{"compound": "Se vacancy with added 2 H near the interface of amorphous Al2O3 on monolayer WSe2", "system": "1.6 Å from interface 1, on the WSe2 monolayer side", "method": "TASK", "remark": "one site in one model; one charge is only metastable; includes a wider rearrangement of the stack; the same calculation in HSE06 missed its lab check", "ε(-2/-3) − E_VBM (monolayer WSe2) [eV]": 2.12}